Calculated properties

La4Pt2I3 [P-3m1] / r²SCAN+rVV10 / 450 nm reflectance 21 % / 550 nm reflectance 23 % / 633 nm reflectance 28 % / 650 nm reflectance 32 %